DFT results

Task: estimate the r²SCAN ΔSCF on r²SCAN+rVV10 geometries result for a Mo atom (bonded to 6 F, and to As of the surface) of intact adsorbed MoF6 on clean GaAs(110) (coverage 0.74 per nm²) (remark: not checked against measurements; functionals disagree widely; less sure for a transition metal in a compound).
Answer: Mo 3d5/2 BE shift, initial-state part (reference: Mo bonded to 6 F in gas-phase MoF₆) -1.60 eV